Simulation summary

[HSE06] monoclinic HfO2 [P21/c], interstitial N, net spin 0 μB at charge +1 and 1 μB at charge 0, in a metastable form at charge +1 (remark: a lower electronic state was found; one vibration describes it poorly; such values missed their lab check): SHR in charge state +1, from the geometry of charge state 0 = 47, effective phonon energy at charge +1, +1/0 configuration coordinate = 43 meV, effective phonon energy at charge 0, +1/0 configuration coordinate = 32 meV
[HSE06] low quartz (SiO2), Ga–H defect pair (Ga_Si–H_i), net spin 1 μB at charge -1 and 0 μB at charge -2, in a metastable form at charge -1 (remark: one charge is never the lowest (negative U); the pair isn't bound at some charges; one vibration describes it poorly; such values missed their lab check): SHR in charge state -1, from the geometry of charge state -2 = 65, effective phonon energy at charge -1, -1/-2 configuration coordinate = 34 meV, SHR in charge state -2, from the geometry of charge state -1 = 40, effective phonon energy at charge -2, -1/-2 configuration coordinate = 59 meV, full width at half maximum of the emission band at 0 K for hole capture at charge -2 = 0.70 eV
[HISS] beta-Si3N4 [P63/m], B–H defect pair (B_Si–H_i), net spin 0 μB at charge 0 and 1 μB at charge -1, in a metastable form at charge 0 (remark: a lower electronic state was found; one charge is never the lowest (negative U); one vibration describes it poorly; such values missed their lab check): SHR in charge state 0, from the geometry of charge state -1 = 17, effective phonon energy at charge 0, 0/-1 configuration coordinate = 325 meV, effective phonon energy at charge -1, 0/-1 configuration coordinate = 66 meV